r2SCAN run on Cu4 S2 Se1 Te1 (No. 82) finished: Cu 3d projected DOS at the Fermi level (states/eV per Cu atom) = 0.48, Te 5s projected DOS at the Fermi level (states/eV per Te atom) = 0.015, Te 5p projected DOS at the Fermi level (states/eV per Te atom) = 1.33, Se 4p projected DOS at the Fermi level (states/eV per Se atom) = 0.85, S 3p projected DOS at the Fermi level (states/eV per S atom) = 0.66
r2SCAN run on Au1 Ga1 Mg1 Sc1 (No. 216) finished: Sc 3d projected DOS at the Fermi level (states/eV per Sc atom) = 0.48, Au 5d projected DOS at the Fermi level (states/eV per Au atom) = 0.075, Ga 4s projected DOS at the Fermi level (states/eV per Ga atom) = 0.032, Ga 4p projected DOS at the Fermi level (states/eV per Ga atom) = 0.33
r²SCAN+rVV10 run on Bi1 Ge1 Se5 Sr2 (No. 36) finished: Sr 4d projected DOS at the Fermi level (states/eV per Sr atom) = 0.009, Bi 6s projected DOS at the Fermi level (states/eV per Bi atom) = 0.002, Bi 6p projected DOS at the Fermi level (states/eV per Bi atom) = 0.016, Ge 4s projected DOS at the Fermi level (states/eV per Ge atom) = 0.11, Ge 4p projected DOS at the Fermi level (states/eV per Ge atom) = 0.050, Se 4p projected DOS at the Fermi level (states/eV per Se atom) = 0.037
r2SCAN run on Ca1 Ge2 Pt1 (No. 63) finished: Ca 3d projected DOS at the Fermi level (states/eV per Ca atom) = 0.28, Pt 5d projected DOS at the Fermi level (states/eV per Pt atom) = 0.30, Ge 4s projected DOS at the Fermi level (states/eV per Ge atom) = 0.064, Ge 4p projected DOS at the Fermi level (states/eV per Ge atom) = 0.34